Simulation summary

Q: What does ωB97M-V//r²SCAN+rVV10 give for the ligand transfer F* + BCl3 → Cl* + BFCl2, which hands Cl to a top Al atom (originally bonded to 3 O and 3 F; already with 1 Cl in place of as many F) on fluorinated α-Al2O3(0001), with 15.3 F per nm² (1.37 nm² cell) (remark: r2SCAN+rVV10 missed its lab check on barriers; a surface atom is also pulled from its site; the product has a lower form)?
A: The overall barrier (largest rise from any state to a later one, desorption included) is 2.36 eV.